Calculated properties

* wurtzite MgTe, (10-10) surface, 16.0 Å film: r²SCAN+D4 ionization potential 6.1 eV
* CdI2-type SnSe2, nanosheet, 1 layer: PBE+D3(BJ) cleavage energy 0.4 J m⁻²